| Compound | Space group | System | Theory | Remark | Result |
|---|---|---|---|---|---|
| Ga2TaSbO8 | Cmmm, #65 | neutral gallium-site vacancy (V_Ga), 24-atom simulation cell | r2SCAN | - | mean radial displacement of the defect's first coordination shell (positive outward) 0.106 Å; greatest distance moved by any host atom 0.470 Å |
| ScTe | P4/nmm, #129 | - | BEEF-vdW | - | theoretical E_gap 0.0 eV |
| Pt8Al | I4/mmm | (100) surface, 4.1 Å film | HSEsol | - | work function 5.3 eV |
| hexagonal ScRuSi | - | - | PBEsol | - | DOS near E_F (about ±0.4 eV) 0.321 states/eV per atom |
| TaMoSe2Te2 | P3m1 | - | rVV10 | - | a-axis lattice constant 3.546 Å; cell length c 27.21 Å |
| Sc4CN | P2/m, #10 | neutral scandium-site vacancy (V_Sc) (next to 1 C and 2 N), 24-atom simulation cell | r2SCAN | - | mean radial displacement of the defect's first coordination shell (positive outward) 0.216 Å; greatest distance moved by any host atom 0.253 Å |
| baddeleyite-type TiO2 | P2_1/c, #14 | substitutional rhodium on the titanium site (Rh_Ti), 1 out of 8 | HSE06 | doubtful: it includes the strain energy of another functional's geometry | ΔE_sub 8.3 eV |
| δ-AuSn | P6_3/mmc, #194 | substitutional vanadium on the gold site, 1 out of 16 | HSE06 | - | ΔE_sub 0.2 eV |
| Hf4Zr3Ti (010) | Pmn2_1, #31 | 12.6-Å-thick slab | r2SCAN+SOC | doubtful: it includes the strain energy of another functional's geometry | surface energy γ 2.0 J/m² |
| ScRuGa | P-62m, #189 | neutral ruthenium-on-gallium antisite (Ru_Ga) (next to 3 Ru and 6 Sc), 27-atom simulation cell | LDA | - | DOS near E_F (about ±0.4 eV) 0.627 states/eV per atom |
| HfTiSnS6 | Cm | sheet, 1 layer | r2SCAN+D3(BJ) | - | theoretical E_gap 1.1 eV |
| NbMoN | P4/nmm | (101) surface, 11.4 Å film | r2SCAN | - | average nearest-neighbor distance 2.122 Å; slab thickness d between the centres of the outermost atoms 10.33 Å; smallest interatomic separation 1.959 Å |
| LaPt2Si2 | Fmmm, #69 | - | r2SCAN+SOC | doubtful: it relaxed to a cell whose proportions differ from the given one's by over 8% | DOS near E_F (about ±0.4 eV) 0.496 states/eV per atom |
| Ti2Sn3S4Se6 | Cm | sheet, 1 layer | vdW-DF-cx | - | theoretical minimum direct band gap 0.574 eV |
| Zr3TaSe8 | C2/m | sheet, 2 layers | rVV10 | - | work function 5.2 eV |
| Hg3ZrSe2Cl6 | P2_1/c, #14 | - | B3PW91 | - | theoretical max. energy gap near E_F 3.969 eV; theoretical energy gap between occupied and unoccupied states 3.969 eV |